Calculated properties

GaCuY₂ (space group P2₁/m); r2SCAN; magnetisation: 0.018 T; spin polarisation at Fermi level: 34 %